β-Si3N4 (P63/m), +1.5% biaxial strain in the (0001) plane | PET-OMat-S+D3(BJ) (machine-learned potential) | energy relative to the unstrained structure: 7.757 meV/atom | mean biaxial stress (tension positive): 7.854 GPa